| Formula | Symmetry | System | Functional | 50% thermal conductivity accumulation frequency [cm-1] | 90% thermal conductivity accumulation frequency [cm-1] |
|---|---|---|---|---|---|
| Mg2Sn3O8 | C2/m | at 600 K | DFT (r2SCAN) | 65 | 179 |
| Al1 La3 O6 | Cmc2$_1$, No. 36 | 300 K | DFT (r2SCAN) | 48 | 207 |
| Ag1 O8 P2 Ru1 | C2/m, No. 12 | 300 K | DFT (r2SCAN) | 85 | 264 |
| Ag1 Cr1 S4 Sn1 | Imma, No. 74 | 600 K | DFT (r2SCAN) | 38 | 142 |